Simulation summary

Compound	Space group	System	Method	Remark	Result
rhombohedral LaBrClF	R3m	-	r²SCAN+rVV10	-	single-layer strain on separation from the parent crystal 0.0 %; bulk interlayer spacing 6.68 Å; minimum interlayer atom–atom distance 3.81 Å
La5Sn3	P63/mcm	(10-11) surface, ending in La over Sn	r2SCAN	-	isotropic part of the surface stress tensor (positive for tension) 0.9 N/m
(NbxBi1−x)2O5 (x = 0.875)	C2/c	random alloy	HSE06	-	computed energy gap 2.95 eV
tetragonal Cu2BeSiS4	I-42m	substitutional aluminum on the silicon site (Al_Si), in the growth that favours it most	r²SCAN with HSE06 band edges	-	formation energy at the VBM for charge state 0 1.21 eV; formation energy at the VBM for charge state -1 1.24 eV
tetragonal ScGeSbO6	P42nm	substitutional magnesium on the scandium site (Mg_Sc)	r²SCAN with HSE06 band edges	further charges may be stable	free-to-bound emission linewidth at 300 K (electron capture in charge state 0) 0.69 eV
Ba2CaC6O6N6	R-3	Si on N's site	r²SCAN with HSE06 band edges	-	zero-phonon energy for hole capture at a centre of charge -1 3.35 eV; Franck–Condon shift for hole capture at charge -1 0.71 eV; average vibrational quantum for hole capture by a center of charge -1 103 meV; classical barrier height E_b for nonradiative h⁺ capture at q = -1 2.45 eV; photoluminescence peak energy for radiative recombination of a valence-band hole with the defect in charge state -1 2.64 eV; emission linewidth at 300 K for hole capture by the -1 charge state 0.65 eV
pyrite-type platinum diarsenide (100) surface	-	top layer As, then Pt	r2SCAN	-	shift of the outer As atoms toward the vacuum, relative to the slab midplane -0.07 Å
monoclinic DyMoO4Cl (001) surface	C2/m	top layer O, then Mo	r2SCAN	-	surface formation energy 0.35 J m-2
CdZn7Se8	F-43m	(110) surface, ending in Se over Zn4Se2, from the bulk band edges	r2SCAN	-	conduction band minimum below the vacuum level 4.27 eV
monoclinic BaSe2 (barium diselenide)	C2/c	substitutional arsenic on the selenium site (As_Se)	r²SCAN+rVV10 with HSE06 band edges	-	zero-phonon energy for hole capture at a centre of charge -1 1.15 eV; Franck–Condon shift for hole capture at charge -1 0.41 eV; average vibrational quantum for hole capture by a center of charge -1 17 meV; Huang–Rhys factor (lower bound) for hole capture in the -1 charge state 24.2; classical barrier height E_b for nonradiative h⁺ capture at q = -1 0.34 eV; photoluminescence peak energy for radiative recombination of a valence-band hole with the defect in charge state -1 0.74 eV
monoclinic HfO2	P21/c	S on O's site next to interstitial F	r2SCAN	S_O–F_i(+3) can rearrange into a lower defect; S_O–F_i can rearrange into a lower defect; the host may rearrange around S_O–F_i(+3); F_i can rearrange into a lower defect	binding energy of the complex ((S_O-F_i)^{•••} from S_O^{••••} + F_i′, positive means attraction) 2.25 eV
hexagonal boron nitride	-	aluminum–nitrogen defect pair (Al_B–N_B)	HSE06	some electrons of Al_B–N_B(-2) may be the host's own; the host may rearrange around Al_B–N_B(-2); shallow levels aren't counted	lowest stable q -2 e